Task: estimate the HSE06 at r2SCAN's lattice result for S on O's site in bixbyite In2O3 [Ia-3] (charge +2, C1 symmetry).
Answer: S–O bond length at the defect 1.656 Å